According to r²SCAN, a neutral O interstitial in ScRh3C [Pm-3m] (35-atom cell, from the pure elements) has a formation energy of -1.37 eV.

At the HSE level, a (10-10) slab of trigonal Pt2PdSn6 intermetallic [P-3m1] (3.9 Å thick film) (remark: doubtful: it includes the strain energy of another functional's geometry) shows a surface energy of 0.86 J/m2.

According to DFT-LDA, CsCl-type RuV has a density of states within about 0.4 eV of the Fermi level of 1.586 states/eV per atom.

At the SevenNet-l3i5 (machine-learned potential) level, a sheet of monoclinic vanadium telluride (VTe3) [P21/m] (1-layer-thick film) (remark: doubtful: it includes the strain energy of another functional's geometry) shows a formation energy of -0.20 eV/atom.

According to r²SCAN, a neutral Ba vacancy defect (11-fold site) in trigonal barium rhodium antimonide (Ba6RhSb2) [P31m] (relative to the pure elements, supercell of 27 atoms) (remark: doubtful: it includes the strain energy of another functional's geometry) has a formation energy of 0.06 eV.

According to r²SCAN, orthorhombic Cr2LuLaCSi2 [Cmcm] has a density of states within about 0.4 eV of the Fermi level of 0.683 states/eV per atom and an energy of mixing from La2Cr2CSi2 and Lu2Cr2CSi2 in the I4/mmm structure of 29.81 meV/atom.

According to r2SCAN+rVV10, a neutral Te vacancy defect in monoclinic MnTe2S6 [C2/m] (supercell of 27 atoms) has a net spin moment of the cell of 7.002 μB and a largest spin moment on one atom of 3.145 μB.

At the r2SCANh level, monoclinic barium vanadium oxide (BaV3O8) [P21/m] shows a calculated gap between filled and empty levels of 2.167 eV and a largest spin moment on one atom of 0.754 μB.